HSE12s predicts that rhombohedral LaKS₂(112̄0) surface [R3̄m] (thickness t = 8.5 Å) has an E_vac − E_CBM of 1.66 eV.